DFT results

Bi1 Ca4 I1 Te2 (I4/mmm, tetragonal) was studied in DFT (PBEsol), where its B0 equals 35 GPa.
Fe1 Mn3 Ni5 Pd1 (Pmm2, orthorhombic) was studied in DFT (PBEsol), where its mean bond length at the Mn site for 12-fold coordination equals 2.541 Å.
Fe replacing Ni in Ni1 Rh5 Ta2 (Pbam, orthorhombic) (substituted fraction x = 1/4) was studied in HSE06 hybrid DFT, where its spin polarisation near the Fermi level equals 4.95 % and its maximum spin magnetic moment on a single atom equals 3.295 μ_B.
A neutral Zr-site vacancy in ordered Zr0.5Ti0.5O2 (I41md, tetragonal) (36-atom supercell) was studied in r2SCAN meta-GGA, where its cell spin magnetic moment equals 3.96 μ_B.
Within mBEEF, Ge substituting for Si in ZrPdSi (Pnma) (1 in 8) is found to have a calculated ε(lowest unoccupied) − ε(highest occupied) of 0.000 eV.
Within rVV10, a neutral Zr vacancy (next to 4 Se and 2 Te) in Zr2Ti2Se5Te3 (P1) (36-atom cell, from the pure elements) is found to have a defect formation energy of 4.4 eV.
Ge1 La1 Ru1 (P4/nmm, tetragonal) was studied in r2SCAN meta-GGA, where its a-axis length equals 4.339 Å and its c-axis lattice parameter equals 7.076 Å.
Within optPBE-vdW, Ti5VSn2O2 (Amm2) is found to have an electronic density of states near the Fermi level (within about 0.4 eV) of 0.788 states/eV per atom.
Within DFT-LDA, Rh2NiPtGe2 (P-4m2) is found to have an electronic density of states near the Fermi level (within about 0.4 eV) of 0.444 states/eV per atom.
an As2 S1 Sc3(001) slab (Immm, orthorhombic) (11.3 Å thick film) was studied in mBEEF (remark: doubtful: it includes the strain energy of another functional's geometry), where its surface energy equals 1.4 J m-2.
Within HSE06 hybrid DFT, an Al2 Ni1 Y1(100) slab (Cmmm, orthorhombic) (10.4 Å thick film) is found to have a calculated VBM–CBM gap of 0.0 eV.
Within DFT (PBEsol), As1 Ba2 Ga1 Sn1 (P21/m, monoclinic) (remark: without LO-TO splitting) is found to have a top zone-centre optical mode of 257 cm-1.